Computed values

According to r²SCAN, PbGeO4 in Pbcn has a shear modulus of 84 GPa and a Young's modulus of 217 GPa.
According to r²SCAN+rVV10, CuInTe2 (copper indium telluride) in I-42d has a formation energy of -0.33 eV per atom. Measurements on CuInTe2 (I-42d) find a formation enthalpy of -107.1 kJ/mol.
According to r²SCAN, the (1 1 1) surface of Li3LaN2 in Ia-3 has an ionization potential of 2.37 eV.
According to r²SCAN, a neutral N-site vacancy in Li6HfZr2N6 in P-31m (N-rich growth conditions) has a formation energy of 4.55 eV.
At the r²SCAN+rVV10 level, CdZn2BeTe4 in I-42m shows a net magnetic moment of 0.00 μB per atom.
At the r²SCAN+rVV10 level, CsSn9Se12S6 in P-3m1 shows a net magnetic moment of 0.00 μB per atom.
According to HSE, CaGaAlTe4 in I-4 has a calculated band gap of 2.55 eV.
At the HSE level, Ac2Te3O12 in C2/c shows a calculated least direct gap of 4.25 eV, a calculated band gap with spin-orbit coupling of 4.17 eV, a density of 6.14 g/cm³ and an energy above competing phases of 64 meV/atom.
According to r²SCAN, Mg4HfO6 in C2 has a density of 5.28 g/cm³, an energy above competing phases of 74 meV/atom and a cohesive energy of 5.87 eV/atom.
At the r²SCAN level, the (1 0 1) surface of MnSi2 (manganese disilicide) in I4/mmm shows a surface energy of 1.83 J/m².
At the r²SCAN level, the (2 1 1) surface of Fe7Co in Im-3m shows a surface energy of 2.66 J/m².
At the r²SCAN+D4 level, LiH2PO4 in C2 shows a calculated band gap of 6.46 eV.